{"formula": "As₂Ga₇P₃Sb₂", "sg": "Cm", "case": "V_P⁰ (site 2 of 3), 42-atom cell", "xc": "DFT-PBEsol", "remark": "doubtful: it relaxed to a cell whose proportions differ from the given one's by over 8%", "total spin magnetic moment of the cell [μ_B]": 0.348, "maximum atom-resolved spin moment [μ_B]": 0.030}
{"formula": "Sc4CdZnO8", "sg": "F-43m", "case": "neutral Sc vacancy, 28-atom cell", "xc": "DFT-PBEsol", "total spin magnetic moment of the cell [μ_B]": 2.985, "maximum atom-resolved spin moment [μ_B]": 0.454}